Computed values

| compound | case | method | remark | result |
|---|---|---|---|---|
| In-Ga-Zn oxide (amorphous, 2:1:1 metal atomic ratio) | Ga atom (bonded to 4 O; 2.78 Å from the defect) at an O vacancy holding one H (charge +1; as H on metal; the missing O was bonded to 2 In and 1 Ga; nearest metals In at 2.1 Å, In at 2.1 Å, Ga at 2.8 Å, Zn at 3.7 Å and Ga at 3.9 Å) | r²SCAN | not checked against measurements; a learned potential made the glass; includes a lasting rearrangement of the glass; without the cell's charged background, about 0.2 eV higher per unit of positive charge; with the core hole its sign may differ | initial-state Ga 1s binding energy relative to the average for gallium in the defect-free film -0.27 eV; initial-state contribution to the Ga 1s binding energy shift, referenced to the same atom with no defect present -0.11 eV |
| an isolated pair of neutral S and Cl atoms | lowest electronic state found, head-on collision, by centre-of-mass energy | scalar-relativistic LDA | not checked against measurements | distance of closest approach r_0 at E = 1 eV 1.509 Å; distance of closest approach r_0 at E = 3 eV 1.456 Å; distance of closest approach r_0 at E = 10 eV 1.337 Å; distance of closest approach r_0 at E = 30 eV 1.168 Å; distance of closest approach r_0 at E = 100 eV 0.930 Å; distance of closest approach r_0 at E = 300 eV 0.663 Å |
| monoclinic HfO2 | substitutional carbon impurity at the oxygen site (CO), charge -2, on the O site with 4 Hf at 2.14 to 2.25 Å, atom: O with 3 Hf at 1.99 to 2.17 Å, 2.6 Å from the defect | r2SCAN ΔSCF | such values missed their lab check | ΔE_B(O 1s) relative to the same site in the perfect lattice -0.77 eV; O 1s binding energy minus its site-averaged value in the defect-free lattice -1.02 eV; initial-state component of the oxygen 1s XPS chemical shift, referenced to the same crystallographic site in the defect-free host -0.69 eV; core-hole screening component of the oxygen 1s XPS chemical shift vs. the same crystallographic site in the defect-free crystal -0.08 eV |
| NH3 adsorbed on Mo(110) precovered with 1.1 PhEt per nm² | 1.75 nm² cell, PhEt: ethylbenzene | RPBE//rev-vdW-DF2 | the same calculation in rev-vdW-DF2 missed its lab check on clean surfaces | E_ad (negative = bound) -0.57 eV |
| gas-phase reaction Si(CH3)3(N(C(CH3)(NCH3))(CH3)) → HMe-amd + Si(CH2)(CH3)2 | HMe-amd: N,N'-dimethylacetamidine | CCSD(T)//PBE0-D3(BJ) | the same calculation in ωB97M-V missed its lab check on main-group barriers | enthalpy of activation at 298 K for a single step 267.4 kJ/mol |
| bare Ru(0001) | reaction Hf(NMe2)4 → Hf(NMe2)3* + NMe2* (Hf(NMe2)4 = tetrakis(dimethylamido)hafnium) at a full inhibitor layer of methoxytrimethylsilane (bound by SiMe3(OMe) → SiC4H11O* + ½ H2; 2.5 per nm²), 1.57 nm² cell, gas at 10 Pa | transition-state theory on optB88-vdW//r2SCAN+rVV10 | not checked against measurements; from a constrained structure, not a true saddle; the inhibitors move aside, over an unknown barrier; with estimated vibrations | log10 of the surface reaction rate constant relative to the adsorbed state, k in s⁻¹, T = 250 °C -3.0 |
| bare MgO(100) | surface Mg atom (bonded to 5 O; 2.2 Å below the adsorbate-free surface's top heavy atom) beside intact adsorbed SiH2Cl2, coverage 0.71 per nm² | r2SCAN+rVV10 | a bond of the surface opens | minimum Mg–O bond length 2.03 Å; longest Mg–O bond 2.07 Å |
| Al(CH3CH(CH2)CH3) adsorbed on Al-terminated Al3Ti(110) | - | r2SCAN+rVV10//rev-vdW-DF2 | the same calculation in rev-vdW-DF2 missed its lab check | formation energy relative to Al(s), CH4(g) and H2(g) 2.05 eV |
| Cu/Ag(111) (single adatom) | non-reacted adsorption configuration | r2SCAN+rVV10 | this method missed its lab check | −E_ads, relative to the free atom (positive for stable adsorption) 2.75 eV |
| shorted thin-film capacitor of wurtzite-structured AlN(0001) with O-terminated IrO2(101) as top and bottom electrodes | 8 cation planes thick, rutile IrO2 strained to fit the film, single domain, polarized from bottom to top, with one N moved from the film's outermost layer into the electrode at the top interface, one per 50 Å², neutral cell | PBEsol with a finer k-mesh on r2SCAN+rVV10 geometries | not checked against measurements; an electrode reconstructed; the vacancy moved or changed its form; the defect is spread over several sites | E(N moved into electrode) − E(N on its original site) -0.66 eV |
| clean Si(100)-p(2×2) with buckled dimers | gain peak (mostly the umbrella of CH3 bonded to N) in the infrared difference spectrum (after less before, reacting groups only, field normal to the surface, 20 cm-1 line width) of the step SiMe3(NMe2) → SiMe3* + NMe2*, simulation cell of 1.2 nm² | r2SCAN+rVV10 | the product may have lower forms | harmonic normal-mode frequency 1453 cm-1 |
| the gas-phase dissociative electron attachment e⁻ + GaMe(iBu) → Ga(iBu) + CH3⁻ | - | ωB97M-V//ωB97X-D3(BJ) | not checked against measurements | E_th (thermochemical, 0 K) 1.40 eV |